First-principles data

compound	case	theory	zero-phonon line energy E_ZPL for capture of an electron by the defect with charge 0 [eV]	E_rel (e⁻ capture at q = 0) [eV]	mean phonon energy Eph for capture of an electron by the 0 charge state [meV]	lower limit on the Huang–Rhys factor for electron capture by a center of charge 0	classical NMP barrier (e⁻ capture, initial charge state 0) [eV]	peak photon energy emitted if electron capture by the 0 charge state is radiative [eV]
4H-SiC	point defect Na_{Si}, at the 2a Wyckoff position with 4 C nearest neighbours, average distance 1.88 Å	DD-RSH-CAM	1.70	0.34	78	4.3	1.37	1.37